[r2SCAN+rVV10 with HSE06 band edges] Pd4S(100) (P-421c)/CaNb2O6(100) (Pbcn) stack (remark: this method failed a lab check: a barrier's change between two metals on one substrate): n-type SBH = 2.74 eV, p-type SBH = 2.54 eV
[r2SCAN+rVV10 with HSE06 band edges] P-4m2 HgCdTe2(100) [zincblende (110)] on Pnnm InS(010): Ev(HgCdTe2) - Ev(InS) = 0.67 eV, Ec(HgCdTe2) - Ec(InS) = -0.79 eV
[DFT (r2SCAN)] Si(111)/YSi interface: specific interface energy γi = 0.84 J/m^2
[r2SCAN+rVV10] film of YZn(110) (Pm-3m) on SmRh(110) (Pm-3m): work of interfacial separation = 2.93 J/m^2, shortest interatomic distance across the interface = 2.93 angstrom, contact potential difference = 0.22 eV